UB2C (#166) / LDA / density of states N(E) averaged over approximately E_F ± 0.4 eV: 1.048 states/eV per atom / DOS spin polarization near E_F: 18.11 % / maximum atom-resolved spin moment: 1.196 μ_B
Sr4PSbICl (P-1), P-1 order / SG4 (remark: doubtful: it includes the strain energy of another functional's geometry) / formation energy: -1.4 eV/atom